First-principles data

a-SiO2 slab with 4.1 surface OH per nm², reaction O-H* + Ru(dmbd)(CO)3 → O-Ru(CO)3(dmbd·H)* (Ru(dmbd)(CO)3 = tricarbonyl(2,3-dimethylbutadiene)ruthenium) at a full inhibitor layer of bis(dimethylamino)dimethylsilane (bound by SiMe2(NMe2)2 + H* → SiC4H12N* + C2H7N; 2.1 per nm²), less one molecule per cell,, 1.45 nm² cell; HSE06-D3(BJ)//r2SCAN+rVV10 (remark: not checked against measurements; one patch of a glass that a learned potential made; the reference layer relaxed to a lower form; the slab has a lower form); transition-state energy relative to the separated reactants: 1.44 eV; activation energy from the adsorbed state: 2.15 eV; final-state energy with products adsorbed, relative to reactants at infinite separation: -0.20 eV